Computed values

| crystal | case | method | remark | σ_m at 100 eV [Å²] | σ_m at 300 eV [Å²] | σ_m at 1000 eV [Å²] | σ_m at 3000 eV [Å²] |
|---|---|---|---|---|---|---|---|
| an isolated pair of neutral P and Tc atoms | lowest electronic state found, classical scattering by the repulsive part of the potential, by centre-of-mass energy | scalar-relativistic ωB97M-V | not checked against measurements | 3.69 | 2.30 | 1.15 | 0.554 |